LiBAs (#164)
functional: DFT-r2SCAN
calculated bandgap energy: 0.55 eV

SrZnI$_4$ (#62)
functional: r²SCAN+rVV10
calculated bandgap energy: 3.34 eV

Be$_3$As$_2$ (beryllium arsenide) (#206)
functional: DFT-HSE06
calculated bandgap energy: 1.26 eV

Si$_3$N$_4$ (trisilicon tetranitride) (#161)
functional: DFT-r2SCAN
calculated bandgap energy: 5.11 eV
observed: Si3N4 (amorphous): band gap 5.0 eV (stoichiometric)

MgZnAl$_2$Sb$_2$Te$_2$ (#31)
functional: DFT-r2SCAN
calculated bandgap energy: 1.79 eV

YAgGe$_2$Te$_4$ (#160)
functional: DFT-r2SCAN
calculated bandgap energy: 1.07 eV

KZn4As2P (P4/mmm)
functional: DD-r²SCANH with spin-orbit coupling
calculated bandgap energy: 0.69 eV

calcium ferrite-type CaAl$_2$O$_4$ (#62)
functional: DFT-HSE06
calculated bandgap energy: 6.75 eV

Pb$_2$HfTiO$_6$ (#146)
functional: DFT-HSE06
calculated bandgap energy: 3.87 eV

NaLi$_3$Ag$_2$Sb$_2$ (#115)
functional: r²SCAN+rVV10
calculated bandgap energy: 0.54 eV

KCu3O2 (P-3m1)
functional: DD-r²SCANH with spin-orbit coupling
calculated bandgap energy: 3.24 eV

Rb2SnBr2F2 (Pnma)
functional: DD-r²SCANH with spin-orbit coupling
calculated bandgap energy: 6.04 eV

wurtzite GaN (P63mc)
functional: evGW0
calculated bandgap energy: 3.65 eV
observed: band gap 3.4 eV (bulk)

LiTi$_2$Te$_4$ (#164)
functional: r²SCAN+rVV10
calculated bandgap energy: 0.00 eV

TiSe (P63mc)
functional: DFT-HSE06
calculated bandgap energy: 1.03 eV

Na$_{16}$In$_4$SiTe$_{12}$ (#197)
functional: DFT-HSE06
calculated bandgap energy: 2.02 eV